Computed values

TASK predicts that an O vacancy near the interface of amorphous Al2O3 on ZnO(11-20) (0.8 Å into the amorphous Al2O3 from interface 2, at a site bonded to 2 Al + 1 Zn) (remark: one site in one model; one charge is only metastable; includes a wider rearrangement of the stack; not converged with the cell's size; a lower structure may be missing; the same calculation in HSE06 missed its lab check) has a transition level above valence band of ZnO (+2/+1) of 2.48 eV.
RPBE gives Ag at the Mo(110)/β-Si3N4(0001) coincidence interface (1 solute per 1.05 nm², 15:2 surface unit cell match, twist angle 19.5°, Si3N4 strain 3.6% and 1.5%) (remark: the same calculation in r2SCAN missed its lab check; an idealized interface, with no sites tried inside the Si3N4; the fracture surfaces are metastable) a Rice-Wang change in the work of separation per solute atom (negative if embrittling) (solute on the Mo fracture surface) of -0.82 eV.
PBEsol ΔSCF on r2SCAN+rVV10 geometries gives an O atom (in C4H10AlO; bonded to C and Al; accepting an H bond from O) of the adsorbed product of the step O-AlEt2* + H2O2 → O-AlEt(OEt)* + H2O (earlier: AlEt3 monomer binds at O-H and loses Et as C2H6) on hydroxylated α-Al2O3(0001) slab carrying 15.3 bridging OH groups per square nanometer of surface (adsorption density 0.73 nm⁻²) (remark: not checked against measurements; the product may have lower forms) a core-level O 1s binding-energy shift (relative to O bonded to H and O in gaseous H2O2) of -5.62 eV.
r2SCAN+rVV10 predicts that zinc blende Zn0.67Mg0.33O doped with In on 12.5% of cation sites, charge-compensated by cation vacancies on 6.25% of cation sites (0 GPa, Zn23Mg16In6O48 quasirandom supercell, single configuration) has a mean Bader charge of Zn of 1.26 e, a mean Bader charge of Mg of 1.73 e, a mean Bader charge of In of 1.85 e and a mean Bader charge of O of -1.41 e.